beta-SiC, sodium on the carbon site, charge +3, Na relaxed off the site, no free-carrier scattering, 1e20 defects/cm³ by PBEsol (partly with r2SCAN force constants) + T-matrix and Boltzmann transport (remark: the same calculation in r2SCAN missed its lab check on dopants that give free carriers; from a small supercell, whose images affect the defect strongly; rough, as a distortion around the defect is nearly unstable) => lattice thermal conductivity at 300 K (with only the defect's mass change) 441 W/(m K)